First-principles data

| Crystal | Space group | Functional | Remark | Formation energy per atom [eV/atom] | measured |
|---|---|---|---|---|---|
| Ta3TiC4 | No. 47 | r2SCAN meta-GGA | - | -0.86 | - |
| LaY2Cu | No. 99 | r2SCAN+SOC | - | -0.05 | - |
| HfZrSe2Te2 | No. 164 | vdW-DF3-opt1 | - | -1.15 | - |
| In3GaN2As2 | No. 8 | DFT-LDA | doubtful: it includes the strain energy of another functional's geometry | -0.12 | - |
| Zn3HgW2O8 | No. 1 | DFT-LDA | - | -1.95 | - |
| VSi2 | No. 225 | rSCAN | doubtful: it includes the strain energy of another functional's geometry | 0.27 | VSi2 (hexagonal, P6222): formation enthalpy = -122.2 kJ/mol, or -0.4222 eV/atom (298 K) |
| W4SeS3Te4 | No. 6 | rVV10 | - | -0.31 | - |
| SrMgAuAg | No. 160 | MS-PBEl | - | -0.50 | - |
| KAlTe2 | No. 15 | DFT-LDA | doubtful: it relaxed to a cell whose proportions differ from the given one's by over 8% | -0.80 | - |
| Sc6Al2CN | Fm-3m | r2SCAN+rVV10 | - | -1.00 | - |
| Cu2HgSnSeSTe2 | No. 1 | DFT-LDA | doubtful: it includes the strain energy of another functional's geometry | -0.20 | - |
| AuInSb | No. 166 | DFT-LDA | doubtful: it includes the strain energy of another functional's geometry | -0.11 | - |